crystal & space group & system & functional & result \\
\hline
ScIn(AsO4)2 & I-4m2 & (101) surface, ending in In over 2 O and, on the other side, ending in Sc over 2 O & r²SCAN & average surface formation energy 0.99 J m⁻²; offset of occupied surface levels above the VB edge 0.59 eV; surface LUMO depth below the bulk conduction band minimum 0.50 eV; directionally averaged mean tensile surface stress f 1.0 N/m \\
CsCl-type LiHg & Pm-3m & (100) surface, ending in Hg over Li and, on the other side, ending in Li over Hg & r²SCAN & average surface formation energy 0.64 J m⁻²; directionally averaged mean tensile surface stress f 0.4 N/m \\
monoclinic Zr$_{4}$Co$_{3}$Rh (012) surface & Pm & terminated by CoRh over 2 Zr and, on the other side, terminated by 2 Co over 2 Zr & r²SCAN & average surface formation energy 1.77 J m⁻²; directionally averaged mean tensile surface stress f 1.9 N/m \\
rhombohedral C3S (01$\bar{1}$2) surface & R3m & terminated by O over O and 2 O and, on the other side, terminated by O over 2 O & r²SCAN & average surface formation energy 1.17 J m⁻²; directionally averaged mean tensile surface stress f 1.3 N/m \\
Ca2Pt2Ag & Immm & (101) surface, ending in Ag over Ca and, on the other side, ending in Ca over 2 Pt & r²SCAN & average surface formation energy 1.06 J m⁻²; directionally averaged mean tensile surface stress f 1.5 N/m \\
hexagonal Zr$_{3}$Ni$_{2}$PdAl$_{3}$ (10$\bar{1}$0) surface & P$\bar{6}$2m & terminated by Al over Ni and, on the other side, terminated by ZrPdAl over Al & r²SCAN & average surface formation energy 2.04 J m⁻²; directionally averaged mean tensile surface stress f 2.0 N/m \\
monoclinic La$_{15}$GdO$_{24}$ (110) surface & C2 & terminated by LaO$_{2}$ over O and, on the other side, terminated by La$_{3}$O$_{4}$ over LaO$_{2}$ & r²SCAN & average surface formation energy 0.93 J m⁻²; offset of occupied surface levels above the VB edge 0.23 eV; surface LUMO depth below the bulk conduction band minimum 0.48 eV; directionally averaged mean tensile surface stress f 0.3 N/m \\
tetragonal La$_{2}$CuAuAl$_{6}$ (001) surface & P4mm & terminated by La over Al and, on the other side, terminated by Au over 2 Al & r²SCAN & average surface formation energy 1.52 J m⁻²; directionally averaged mean tensile surface stress f 0.2 N/m \\
cubic HoIr$_{2}$ (111) surface & Fd$\bar{3}$m & terminated by a half layer of Ho over Ir and, on the other side, terminated by a half layer of Ho over 3 Ir & r²SCAN & average surface formation energy 2.23 J m⁻²; directionally averaged mean tensile surface stress f 2.7 N/m \\
LaY3O6 & C2 & (001) surface, ending in YO2 over YO and, on the other side, ending in Y over O & r²SCAN & average surface formation energy 1.16 J m⁻²; offset of occupied surface levels above the VB edge 0.26 eV; surface LUMO depth below the bulk conduction band minimum 0.68 eV; directionally averaged mean tensile surface stress f 0.6 N/m \\
orthorhombic Ti$_{2}$ZnGa$_{3}$ (001) surface & Cmmm & terminated by ZnGa$_{2}$ over Ti$_{2}$Ga and, on the other side, terminated by Ti$_{2}$Ga over ZnGa$_{2}$ & r²SCAN & average surface formation energy 1.88 J m⁻²; directionally averaged mean tensile surface stress f 1.8 N/m \\
tetragonal Ti$_{6}$In$_{2}$N (001) surface & P4/mmm & terminated by 2 Ti over TiIn and, on the other side, terminated by TiIn over Ti$_{2}$N & r²SCAN & average surface formation energy 1.68 J m⁻²; directionally averaged mean tensile surface stress f 1.8 N/m \\
monoclinic TaW (001) surface & C2/m & terminated by Ta over Ta and W and, on the other side, terminated by Ta over W & r²SCAN & average surface formation energy 3.28 J m⁻²; directionally averaged mean tensile surface stress f 3.5 N/m \\
HgIn4As4Se & R3m & (10-11) surface, ending in Se over In and, on the other side, ending in In over As and Hg & r²SCAN+rVV10 & average surface formation energy 0.78 J m⁻²; directionally averaged mean tensile surface stress f 0.3 N/m \\
CsCl-type LaZn & Pm-3m & (100) surface, ending in Zn over La and, on the other side, ending in La over Zn & r²SCAN & average surface formation energy 1.10 J m⁻²; directionally averaged mean tensile surface stress f 0.5 N/m \\
tetragonal ordered CdSn$_{0.5}$Si$_{0.5}$As$_{2}$ (001) surface & I$\bar{4}$ & terminated by a half layer of CdSn over 2 As & r²SCAN+rVV10 & average surface formation energy 0.97 J m⁻²; directionally averaged mean tensile surface stress f 1.6 N/m \\